Calculated properties

HSE06 hybrid DFT run on an N dangling bond (backed by two Si and one Ga) near the interface of Si3N4 on the polar faces of Al0.25Ga0.75N, 1.1 Å into the amorphous Si3N4 from interface 1, the metal face, (0001), of Al0.25Ga0.75N against Si3N4, total charge +1, reaction: N-H + H on an anion → bare N + H2 (remark: one path at one site in one model; the H2 is bound to the site; not checked against measurements) finished: energy of the initial state relative to the neutral dangling bond alone, H2 in the gas and a hole at the valence edge of Al0.25Ga0.75N = -3.67 eV